DFT results

Within DFT (PBEsol), the band of the O-H stretch of hydrogen-bonded OH bonded to Si (the lower in wavenumber of 2 such; 4 modes per cell) at the reacting site before the step O-H* + HfCl4 → O-HfCl3* + HCl on α-quartz SiO₂(0001) (9.7 geminal silanols nm⁻²) (lateral cell size 1.4 nm²) is found to have a mean length of the stretching bonds of 1.000 Å.